vacuum-separated Hf$_{0.5}$Zr$_{0.5}$O$_{2}$ (111) slab containing 5 cation planes and constructed from the non-centrosymmetric orthorhombic structure (space group Pca2_1), P$_{s}$ along c, interleaved Hf and Zr atomic layers, H⁺(ads) on the negative surface and OH⁻(ads) on the positive, 2 each per 45 Å² cell by r²SCAN+rVV10 (remark: not checked against measurements; it may have no barrier to the lower form; only metastable) -> average bond distance in metal layer 1 counting from the positively polarised surface 2.121 Å, average bond distance in metal layer 2 counting from the positively polarised surface 2.150 Å, average bond distance in metal layer 3 counting from the positively polarised surface 2.150 Å, average bond distance in metal layer 4 counting from the positively polarised surface 2.141 Å, average bond distance in metal layer 5 counting from the positively polarised surface 2.120 Å
a-Si$_{3}$N$_{4}$ with 4.3 NH$_{2}$/nm² and 4.3 NH/nm², reaction [C4H10O3Si]H* + Hf(NMe2)4 → [C4H10O3Si]Hf(NMe2)3* + HNMe2 (Hf(NMe2)4 = tetrakis(dimethylamido)hafnium) at a full inhibitor layer of butyltrihydroxysilane (bound by Si(nBu)(OH)3 + NH2* → SiC4H11O3* + NH3; 3.4 per nm²), lateral cell area 1.16 nm², under 10 Pa of gas by transition-state theory on HSE06-D3(BJ)//r²SCAN+rVV10 (remark: not checked against measurements; its edge-sharing tetrahedra may be unusually reactive; one patch of a glass that a learned potential made; the slab has a lower form; with estimated vibrations) -> common logarithm of the net per-site reaction rate in s⁻¹ at 150 °C, competition from other reactions ignored -6.6, common logarithm of the net per-site reaction rate in s⁻¹ at 250 °C, competition from other reactions ignored -6.7, common logarithm of the net per-site reaction rate in s⁻¹ at 350 °C, competition from other reactions ignored -6.7
TiO$_{2}$:Hf (rutile, 1 Hf_Ti in 8 f.u.), (110) film at +2% biaxial strain, space group Cm, the ideal rutile cell's axes a ≤ b by DFT-LDA (remark: the same calculation in PBEsol on the r2SCAN+rVV10 structure missed its lab check; for one orientation of the dopants; its symmetry isn't settled) -> high-frequency dielectric constant along a 6.58, electronic dielectric constant ε$_{∞}$ along b 6.58, c-axis electronic dielectric constant 7.91
Si$_{0.5}$Ge$_{0.5}$(100)-(2×1), with one Cl on each dimer atom, etch step Cl2(g) → Cl (held as an anion, near the surface but with no covalent bond to it) + Cl (on the site's own Si and its neighbour Ge), with the surface's Si-Ge parted (the first reaction of Cl2 near the Si-Si back bond of (*Ge)(*GeCl)(*Si)SiCl), 1.22 nm² surface cell by transition-state theory on rev-vdW-DF2//r²SCAN+rVV10 (remark: r2SCAN+rVV10 missed its lab check on barriers; another bond may react more easily; one random arrangement of the alloy) -> log10 of the pseudo-first-order rate constant in s⁻¹ per free site, from the gas at 1 Torr and 25 °C -2.5, log10 of the pseudo-first-order rate constant in s⁻¹ per free site, from the gas at 1 Torr and 250 °C -0.4, log10 of the pseudo-first-order rate constant in s⁻¹ per free site, from the gas at 1 Torr and 600 °C 0.9, log10 of the first-order rate constant in s⁻¹ for reaction of the adsorbed reactant at 25 °C 4.4, log10 of the first-order rate constant in s⁻¹ for reaction of the adsorbed reactant at 250 °C 7.6
a Si vacancy near the interface of Si4O5N2 on Si(001), 1.8 Å into the Si from interface 2, at a site bonded to 4 Si by TASK (remark: one site in one model; includes a wider rearrangement of the stack; not converged with the cell's size; the same calculation in HSE06 missed its lab check) -> effective correlation energy U_eff at charge state +1 0.69 eV, effective correlation energy U_eff at charge state 0 0.43 eV, effective correlation energy U_eff at charge state -1 0.88 eV
low quartz (SiO$_{2}$), Mg$_{Si}$–V$_{O}$ complex, charge +1, spin 1/2, about C1 symmetry, nucleus: Mg with 3 O at 1.80 to 1.96 Å, part of the defect, 1.96 Å from the atom with the most spin by PBEsol on HSE06 geometries (remark: HSE06, which gave the structure, may spread the hole too far; the isotropic part lacks core polarization) -> isotropic part of the ²⁵Mg hyperfine tensor 3.78 MHz, anisotropic ²⁵Mg hyperfine coupling constant b (A∥ = a + 2b) -0.17 MHz
the reaction Ru(acac)(CO)* → Ru(acac)* + CO* on Ru(10-15), acac: acetylacetonate by rev-vdW-DF2 -> stretched Ru-C bond length in the TS geometry (bond breaking) 2.29 Å, transition-state imaginary-mode wavenumber with immobile slab atoms, sign dropped 154 1/cm, net Bader charge of the adsorbate at the transition state -0.91 e, ZPE correction to the forward barrier -0.01 eV
h-BN, point defect W$_{i}$ by DD-RSH-CAM (remark: a lower state may be missing; this method missed its lab check on levels) -> luminescence band width at 300 K for capture of a hole by the defect with charge 0 0.48 eV
gallium nitride GaN [P6$_{3}$mc, #186], γ-line for a rigid shift of 1/3[-12-10] on the (10-10) plane, for the 1.84 Å interplanar gap, with 10×10²⁰ valence-band holes per cubic centimetre by PBEsol on r²SCAN geometries (remark: not checked against measurements) -> unstable stacking fault energy γ$_{usf}$ with relaxation only normal to the slip plane 2327 mJ/m²
polar orthorhombic (Pca21) ZrO2 with Sc on 6.25% of the cation sites and compensating vacancies on 1.56% of the O sites, clamped to the polar phase's (111) plane at +2% biaxial strain, in its own lowest orientation, one quasi-random Zr30Sc2O63 cell by r²SCAN+rVV10 -> CN_eff(Sc) 6.0, d$_{mean}$(Sc), bond length 2.142 Å, CN_eff(Zr) 6.5, d$_{mean}$(Zr), bond length 2.150 Å, CN_eff(O) 3.3, d$_{mean}$(O), bond length 2.150 Å
W (110), bare, tetrakis(ethylmethylamido)hafnium adsorbed on a full inhibitor layer of 3-hexyne (bound by hexyne → C6H9* + ½ H2; 3.4 per nm²), lateral cell area 1.48 nm², under 10 Pa of gas by transition-state theory on optB88-vdW//r²SCAN+rVV10 (remark: not checked against measurements; with estimated vibrations) -> base-10 logarithm of the equilibrium fractional coverage of the intact adsorbate at 250 °C, without reactions -7.2
polar orthorhombic (Pca21) HfO2 with Sr on 3.12% of the cation sites and compensating vacancies on 1.56% of the O sites, (111) film at +2% biaxial strain, one quasi-random Hf31SrO63 cell, uniform polarization reversal through the tetragonal structure by r²SCAN (remark: the same calculation in r2SCAN+rVV10 missed its lab check; the tetragonal structure is no minimum here, so the path may pass by others; real films switch at far lower fields) -> intrinsic coercive field from the maximum slope of the switching path, forward 12.2 MV/cm, E$_{c}$,int from the path's maximum slope, backward direction 7.6 MV/cm
Al$_{3}$Zr intermetallic [Pm-3m, #221], point defect V$_{Zr}$ by RPBE + transition-state theory with r²SCAN vibrations (remark: the same calculation in r2SCAN missed its lab check on diffusion in compounds) -> log10 D$_{d}$ (D$_{d}$ in cm²/s, diffusivity of the defect itself, T = 300 °C) -27.3
gaseous TaCl4(dmae), name: tetrachloro(2-dimethylaminoethoxo)tantalum by ωB97M-V//ωB97X-D3(BJ) (remark: not checked against measurements) -> vertical ionization energy 10.32 eV, adiabatic ionisation energy 9.36 eV, vertical first electron affinity 1.71 eV, EA_adiab 2.06 eV, vertical detachment energy (VDE) of the anion 2.34 eV
amorphous InGaZnO4, O atom (bonded to 2 In and 1 Zn; to 3 In and 1 Zn without the defect; 3.46 Å from the defect) at an O vacancy (charge +2; the missing O was bonded to 1 In and 3 Zn; nearest metals Zn at 2.0 Å, In at 2.2 Å, Zn at 2.4 Å, Zn at 2.7 Å and Zn at 3.3 Å) by r²SCAN (remark: not checked against measurements; a learned potential made the glass; includes a lasting rearrangement of the glass; without the cell's charged background, about 0.2 eV higher per unit of positive charge; with the core hole its sign may differ) -> initial-state O 1s binding energy relative to the average for oxygen in the defect-free film -0.01 eV, initial-state O 1s core-level binding energy shift relative to the same atom in the defect-free structure -0.30 eV
RuSi [Pm-3m], W on Si's site by r²SCAN (remark: not checked against measurements) -> formation energy relative to the most stable W site in the extreme Ru-rich limit, where a native defect has zero formation energy 2.43 eV, formation energy relative to the most stable W site in the extreme Si-rich limit, where a native defect has zero formation energy 3.90 eV, ΔE$_{f}$ relative to the most stable W site (midpoint chemical potentials) 3.16 eV
gaseous NiCl2(NCMe)⁺, doublet, cation of: (acetonitrile)dichloronickel by r²SCAN-D4//ωB97X-D3(BJ) -> electronic energy of the S = 3/2 state relative to the S = 1/2 state 0.21 eV
clean Si(001)-2×1, band of the Si-P stretch of PH2 bonded to Si (mixed with the skeletal bend at Si bonded to C, P and two Si; skeletal bend at CH bonded to three Si; one mode per cell) at the reacting site after the step PH3(g) → PH2* + H* (at the two atoms of one dimer (bare Si and bare C)), 2.4 nm² cell by rev-vdW-DF2 (remark: the product may have lower forms) -> mean internuclear distance r of the bonds taking part in the stretch 2.285 Å
a 2-atom Ti cluster on bare α-Al2O3(0001), lowest flat-lying form by r²SCAN+rVV10 -> r$_{min}$(Ti-Ti) within the cluster 2.63 Å, closest contact with a surface O atom 2.12 Å, net Bader charge of the cluster 2.03 e, net Hirshfeld spin moment of the cluster 3.4 μB, metal–support adhesion energy of the whole cluster, with the free cluster held in its adsorbed shape (positive if bound) 6.04 eV
the gas-phase dissociative electron attachment e⁻ + AlMe(SMe) → Al(SMe)⁻ + CH3 by B2GP-PLYP-D3(BJ)//ωB97X-D3(BJ) (remark: not checked against measurements) -> thermochemical reaction threshold ΔE(0 K) 1.39 eV
EtCp adlayer on Al/Ni-terminated NiAl(110), surface cell area 1.64 nm² by r²SCAN+rVV10//rev-vdW-DF2 (remark: not checked against measurements) -> E$_{form}$ per adsorbate (mean, 0.6 nm⁻², reference states CH$_{4}$(g), H$_{2}$(g)) 7.14 eV, E$_{form}$ per adsorbate (mean, 1.2 nm⁻², reference states CH$_{4}$(g), H$_{2}$(g)) 7.20 eV, E$_{form}$ per adsorbate (mean, 1.8 nm⁻², reference states CH$_{4}$(g), H$_{2}$(g)) 7.31 eV, E$_{form}$ per adsorbate (mean, 2.4 nm⁻², reference states CH$_{4}$(g), H$_{2}$(g)) 7.36 eV, E$_{form}$ per adsorbate (mean, 4.3 nm⁻², reference states CH$_{4}$(g), H$_{2}$(g)) 7.63 eV
decomposition AlH(CH$_{3}$)$_{2}$I* → AlH(CH$_{3}$)$_{2}$* + I* over Al-terminated γ-TiAl(110) by rev-vdW-DF2 (remark: this method missed its lab check; an adsorbate has partly split; only an estimate, as no saddle converged) -> E$_{TS}$ − E$_{IS}$, with the adsorbed reactant as initial state 0.23 eV
O vacancy near the monoclinic-HfO$_{2}$(001)/amorphous-SiO$_{2}$ interface, 0.2 Å into the monoclinic HfO2 from interface 1, at a site bonded to 2 Hf + 1 Si, Fermi level at the VBM of monoclinic HfO2, against O2 molecules by HISS (remark: one site in one model; not checked against measurements) -> formation energy (q = +1) 2.64 eV, formation energy (q = 0) 5.94 eV, formation energy (q = -1) 11.96 eV, formation energy (q = -2) 18.25 eV
hydroxylated (-111) surface of monoclinic ZrO$_{2}$, with 4.5 bridging OH groups per nm², acetic acid adsorbed, lateral cell area 1.33 nm², under 10 Pa of gas by transition-state theory on optB88-vdW//r²SCAN+rVV10 (remark: not checked against measurements; includes a rearrangement of the surface) -> base-10 logarithm of the equilibrium fractional coverage of the intact adsorbate at 250 °C, without reactions 0.0